DFT results

hydroxylated monoclinic HfO2(001), with 7.6 bridging OH per nm², surface Hf atom (bonded to 6 O, and to F of the adsorbate; 1.2 Å below the adsorbate-free surface's top heavy atom) beside intact adsorbed BF3, coverage 0.95 per nm² by PBEsol ΔSCF on r2SCAN+rVV10 geometries (remark: its lab check passed, but had no case like this; its calibration, in a metal, may not carry over; less sure for a transition metal in a compound) → binding energy Eb of the hafnium 4f7/2 level with respect to the vacuum level of the surface without adsorbates (calibrated to one measured line) 21.44 eV